First-principles data

According to DFT-r2SCAN, the beryllium-sulfur pair (Be(Si)–S(C)) in 4H-silicon carbide (4H polytype, charge 0, on the C site with 4 Si at 1.89 Å and the Si site with 4 C at 1.89 to 1.90 Å, atom: Be with 3 C at 1.83 to 1.84 Å and 1 S at 2.12 Å, part of the defect) has a net Bader charge on Be in the ground state of 1.63 e.